DFT results

Formula; Case; Method; Remark; Minimum adsorbate–surface H–Ru distance [Å]
H adatom on the mixed Ru/Si-terminated (110) surface of CsCl-type RuSi with 6.2 N per nm² preadsorbed; 0.97 nm² of surface per periodic cell; rev-vdW-DF2; the surface itself rearranges; 1.65